Calculated properties

With PBE0-D3(BJ)//ωB97X-D3(BJ), we obtain for gaseous BMe2(iPr) (name: isopropyldimethylborane) a vertical ionization energy of 9.68 eV and an adiabatic ionization energy of 8.71 eV.
With B2GP-PLYP-D3(BJ)//ωB97X-D3(BJ), we obtain for gaseous WO(OMe) (name: methoxooxotungsten) (remark: not checked against measurements) a vertical ionization energy of 8.37 eV and a vertical electron affinity of 1.31 eV.
Calculations on gaseous GaH2(NHtBu) (name: (tert-butylamido)dihydridogallium) with B2GP-PLYP-D3(BJ)//ωB97X-D3(BJ) yield a vertical ionization energy of 8.66 eV.
With r²SCAN-D4//ωB97X-D3(BJ), we obtain for gaseous W(CO)(PH3) (name: carbonyl(phosphine)tungsten) (remark: not checked against measurements) a vertical ionization energy of 6.79 eV, an adiabatic ionization energy of 6.52 eV, a vertical electron affinity of 1.13 eV, an adiabatic electron affinity of 1.22 eV and an anion vertical detachment energy of 1.26 eV.
With B2GP-PLYP-D3(BJ)//ωB97X-D3(BJ), we obtain for gaseous Nb(NMe2)5 (name: pentakis(dimethylamido)niobium) (remark: not checked against measurements) a vertical ionization energy of 6.91 eV, an adiabatic ionization energy of 6.07 eV, an adiabatic electron affinity of 0.15 eV and an anion vertical detachment energy of 0.53 eV.
With PBE0-D3(BJ)//ωB97X-D3(BJ), we obtain for gaseous Rh(CO)(N2) (name: carbonyl(dinitrogen)rhodium) (remark: not checked against measurements) a vertical ionization energy of 7.72 eV, an adiabatic ionization energy of 7.66 eV, a vertical electron affinity of 1.31 eV, an adiabatic electron affinity of 1.60 eV and an anion vertical detachment energy of 1.82 eV.
Calculations on gaseous Ti(MeCp)F3 (name: trifluoro(methylcyclopentadienyl)titanium) with PBE0-D3(BJ)//ωB97X-D3(BJ) (remark: not checked against measurements) yield a vertical ionization energy of 9.50 eV, an adiabatic ionization energy of 8.94 eV, a vertical electron affinity of 0.35 eV, an adiabatic electron affinity of 1.12 eV and an anion vertical detachment energy of 1.72 eV.
Calculations on gaseous NbI2 (name: niobium diiodide) with PBE0-D3(BJ)//ωB97X-D3(BJ) (remark: not checked against measurements) yield a vertical ionization energy of 7.99 eV, an adiabatic ionization energy of 7.62 eV and an adiabatic electron affinity of 2.02 eV.